DFT results

With DFT (LDA), we obtain for a sheet of CuP2BiSe6 (R-3) (2 layers) an ionization potential of 5.67 eV.